Calculated properties

a-InGaZnO₄, O atom (bonded to 2 In and 1 Ga at 1.84 to 2.17 Å), defect-free, quenched sample 4 by LAK on r2SCAN geometries (remark: such values missed their lab check; a learned potential made the glass) -> ¹⁷O quadrupolar coupling constant C_Q 4.96 MHz